{"formula": "HF/H3PO4-driven aqueous cleavage of the Si-O bond in the SiO_xN_y model cluster Si(NH2)(OH)2-OSiH3", "case": "3 further explicit waters, etchant at 1 mol/L, its parts already together, an alternative to the lowest path found, associative path", "xc": "r2SCAN-D4/SMD//B3LYP-D4", "remark": "this method missed its lab check", "Δ‡G at 25 °C (greatest increase from the reactants or any preceding local minimum) [kJ/mol]": 58.6}
{"formula": "reaction Si(OSiH3)3-OSiH3 + HF + HCl (aq, Si-O cleavage, SiO2 cluster model)", "case": "3 further explicit waters, etchant at 1 mol/L, its parts already together, an alternative to the lowest path found, associative path", "xc": "ωB97M-V/C-PCM//B3LYP-D4", "remark": "this method missed its lab check", "Δ‡G at 25 °C (greatest increase from the reactants or any preceding local minimum) [kJ/mol]": 85.1}
{"formula": "reaction in water in which H2O2, acting with HF, oxidizes the Ge–Si bond of GeH(OH)2-SiH3 (a molecular model of SiGe)", "case": "3 further explicit waters, etchant at 1 mol/L, its parts already together, multistep oxidation", "xc": "ωB97M-V/C-PCM//B3LYP-D4", "remark": "this method missed its lab check; B3LYP-D4 and ωB97M-V disagree, so the saddle may be misplaced; ωB97M-V's barriers for Ge and SiGe are far above those from measured etch rates", "Δ‡G at 25 °C (greatest increase from the reactants or any preceding local minimum) [kJ/mol]": 72.3, "log₁₀(k_TST/s⁻¹) per bond (25 °C, [preassociated etchant] = 1 M)": 0.1}
{"formula": "the aqueous cleavage of the Zr-O bond of ZrF3-OSi(OH)3 (a cluster model of a silicate of Zr) by water", "case": "3 further explicit waters, in pure water, hydrolysis", "xc": "ωB97M-V/SMD//B3LYP-D4", "remark": "this method missed its lab check; the metal has fewer neighbors than in many solids, so may react far more easily than its film; the metal may hold too few waters; ωB97M-V's barriers on metals are below measured ones; forms with a further bridge, which can be much lower, were left out", "Δ‡G at 25 °C (greatest increase from the reactants or any preceding local minimum) [kJ/mol]": 52.9, "lg(k/s⁻¹) per bond from Eyring theory in pure H2O at 25 °C": 3.5}
{"formula": "acidic hydrolytic cleavage of the Hf-O bond joining Hf(OH)3 and OSi(OH)3 by H3O⁺ in aqueous solution, as a cluster model of hafnium silicate", "case": "3 further explicit waters, etchant at 1 mol/L, hydrolysis", "xc": "LC-ωPBE-D3(BJ)/SMD//B3LYP-D4", "remark": "this method missed its lab check; the metal has fewer neighbors than in many solids, so may react far more easily than its film; the metal may hold too few waters; ωB97M-V's barriers on metals are below measured ones; forms with a further bridge, which can be much lower, were left out", "Δ‡G at 25 °C (greatest increase from the reactants or any preceding local minimum) [kJ/mol]": 57.0, "log10(k_Eyring/s⁻¹) per bond at 25 °C with 1 mol/L etchant": 2.8}
{"formula": "aqueous cleavage of the Si-N bond of SiCl(OH)2-NHSiH3 (a cluster model of nitride with leftover Cl) by HO2⁻ (keeping its O-O bond)", "case": "3 further explicit waters, etchant at 1 mol/L, associative path", "xc": "ωB97M-V/SMD//B3LYP-D4", "remark": "this method missed its lab check; ωB97M-V's Si-N barriers are far below those from measured etch rates", "Δ‡G at 25 °C (greatest increase from the reactants or any preceding local minimum) [kJ/mol]": 64.5, "log10(k_Eyring/s⁻¹) per bond at 25 °C with 1 mol/L etchant": 1.5, "common logarithm of the per-bond second-order rate constant k2 in L mol⁻¹ s⁻¹ (Eyring theory, 25 °C, infinite dilution)": 7.9}
{"formula": "Sn–O cleavage reaction SnF3–OSi(OH)3 + HF + H3O⁺ in water (tin silicate cluster model)", "case": "3 further explicit waters, etchant at 1 mol/L, its parts already together, an alternative to the lowest path found, a path on which the metal first binds the new group", "xc": "r2SCAN-D4/SMD//B3LYP-D4", "remark": "this method missed its lab check; the metal has fewer neighbors than in many solids, so may react far more easily than its film; the metal may hold too few waters; ωB97M-V's barriers on metals are below measured ones; forms with a further bridge, which can be much lower, were left out", "Δ‡G at 25 °C (greatest increase from the reactants or any preceding local minimum) [kJ/mol]": 35.9}
{"formula": "H3O⁺-assisted cleavage of the Ga–N bond by HF in water for the GaF2(H2O)-NHGa(OH)2(H2O) cluster model of GaN", "case": "3 further explicit waters, etchant at 1 mol/L, its parts already together, a path on which the metal first binds the new group", "xc": "PBE0-D3(BJ)/SMD//B3LYP-D4", "remark": "this method missed its lab check; the metal has fewer neighbors than in many solids, so may react far more easily than its film; the metal may hold too few waters; ωB97M-V's barriers on metals are below measured ones; forms with a further bridge, which can be much lower, were left out", "Δ‡G at 25 °C (greatest increase from the reactants or any preceding local minimum) [kJ/mol]": 66.8, "log₁₀(k_TST/s⁻¹) per bond (25 °C, [preassociated etchant] = 1 M)": 1.1}
{"formula": "SiF3-NHSiH3 + H3O⁺ acid hydrolysis reaction in water (Si–N cleavage, silicon nitride cluster model)", "case": "2 further explicit waters, etchant at 1 mol/L, associative path", "xc": "LC-ωPBE-D3(BJ)/SMD//B3LYP-D4", "remark": "this method missed its lab check; ωB97M-V's Si-N barriers are far below those from measured etch rates", "Δ‡G at 25 °C (greatest increase from the reactants or any preceding local minimum) [kJ/mol]": 56.6, "log10(k_Eyring/s⁻¹) per bond at 25 °C with 1 mol/L etchant": 2.9}
{"formula": "H3PO4-mediated Si–N bond breaking with H3O⁺ participation in the Si(NH2)2(OH)-N(SiH3)2 cluster model of SiN_x in aqueous media", "case": "3 further explicit waters, etchant at 1 mol/L, its parts already together, an alternative to the lowest path found, associative path", "xc": "r2SCAN-D4/SMD//B3LYP-D4", "remark": "this method missed its lab check; ωB97M-V's Si-N barriers are far below those from measured etch rates", "Δ‡G at 25 °C (greatest increase from the reactants or any preceding local minimum) [kJ/mol]": 35.3}
{"formula": "the aqueous cleavage of the Sn-O bond of Sn(CH3)(OH)2-OSn(OH)2CH3 (a cluster model of a tin-oxo resist) by HF with H3O⁺", "case": "3 further explicit waters, etchant at 1 mol/L, its parts already together, a path on which the metal first binds the new group", "xc": "ωB97M-V/C-PCM//B3LYP-D4", "remark": "this method missed its lab check; the metal has fewer neighbors than in many solids, so may react far more easily than its film; the metal may hold too few waters; ωB97M-V's barriers on metals are below measured ones; forms with a further bridge, which can be much lower, were left out", "Δ‡G at 25 °C (greatest increase from the reactants or any preceding local minimum) [kJ/mol]": 36.7, "log₁₀(k_TST/s⁻¹) per bond (25 °C, [preassociated etchant] = 1 M)": 6.4}
{"formula": "aqueous oxidation of the Si-H bond of Si(SiH3)(NH2)(OH)-H (a cluster model of silicon with nitrogen) by HO2⁻", "case": "3 further explicit waters, etchant at 1 mol/L, an alternative to the lowest path found, multistep oxidation", "xc": "DLPNO-CCSD(T)/CBS//B3LYP-D4 plus ωB97M-V/SMD solvation", "remark": "this method missed its lab check; rough, as a constrained structure stands in for a saddle", "Δ‡G at 25 °C (greatest increase from the reactants or any preceding local minimum) [kJ/mol]": 62.5}